Computed values

r²SCAN + Landauer transport run on Ag_Al substitution at the Σ3 (112)[1-10] STGB in CsCl-type RuAl, 1.15 solutes per nm² of boundary (remark: this method missed its lab check on pure metals' clean boundaries; a lower, rearranged form isn't counted; may not be converged) finished: added area-specific resistance vs. the undoped boundary = 0.085 fΩ m², resistance–area product (RA) = 0.741 fΩ m², average probability of electron reflection = 50.2 %, area-normalised Landauer conductance, G/A = 0.6776 ×10¹⁵ S/m²
r2SCAN run on layer-doped t-HfO2 (P42/nmc, Al cation fraction 12.5%, adjacent cation planes parallel to the polar phase's ac plane filled in succession, charge compensated by vacancies on 3.12% of the O sublattice), Hf28Al4O62 cell at its equilibrium lattice parameters (remark: the same calculation in r2SCAN+rVV10 missed its lab check) finished: total energy relative to the ferroelectric orthorhombic phase (Pca21) = -2.0 meV per formula unit
PBEsol on HSE06 geometries run on wurtzite GaN, interstitial F, charge 0, spin 1/2, about Cs symmetry, nucleus: Ga with 4 N at 1.95 Å, 1.95 Å from the atom with the most spin, mean of 2 alike (remark: this charge is never the stable one) finished: ⁶⁹Ga quadrupolar coupling constant C_Q = 16.5 MHz, Voronoi atomic spin population ρ = -0.004 electrons
binary-encounter-Bethe (BEB) theory on Hartree-Fock orbitals with an ωB97M-V threshold run on gaseous SiMe(NEt2), name: (diethylamido)(methyl)silicon (remark: not checked against measurements) finished: total electron-impact ionization cross section at 8 eV = 0.0324 Å², total electron-impact ionization cross section at 10 eV = 0.701 Å², total electron-impact ionization cross section at 12 eV = 1.53 Å², total electron-impact ionization cross section at 15 eV = 3.12 Å², total electron-impact ionization cross section at 20 eV = 7.31 Å², total electron-impact ionization cross section at 30 eV = 13.4 Å²
binary-encounter-Bethe (BEB) theory on Hartree-Fock orbitals with an ωB97M-V threshold run on gaseous InHI2, name: hydridodiiodoindium (remark: not checked against measurements) finished: maximum total ionisation cross section by electron impact = 14.5 Å², electron energy at the ionization cross section maximum = 58 eV
r²SCAN+rVV10 run on clean Si(001)-2x1, one subsurface C just under the site, reaction PH3(g) → PH2* + H* (dissociative adsorption) at the two atoms of one dimer (bare Si and bare Si), 2.36 nm² surface cell (remark: this method missed its lab check on barriers; the adsorbed state is at another site) finished: E_a (relative to the adsorbed state) = 0.69 eV
CCSD(T)//PBE0-D3(BJ) run on gas-phase reaction Ru(CO)3 → Ru(CO)2 + CO (remark: a ground state's spin is unsure) finished: BDE at 298 K = 151.8 kJ mol⁻¹
r²SCAN with semicore states run on amorphous indium gallium zinc oxide with an atomic ratio of In:Ga:Zn = 5:1:6, O atom (bonded to 3 In and 1 Zn at 1.95 to 2.30 Å), defect-free quenched configuration #1 (remark: such values missed their lab check; a learned potential made the glass) finished: ¹⁷O NMR quadrupolar coupling parameter C_Q = 2.86 MHz